Simulation summary

MgCdTeSe [R3m, No. 160], T = 300 K
functional: r²SCAN+rVV10
κ_lat (a axis): 7.0 W/m·K
lattice contribution to the b-axis thermal conductivity: 7.0 W/m·K
lattice thermal conductivity along [001]: 5.6 W/m·K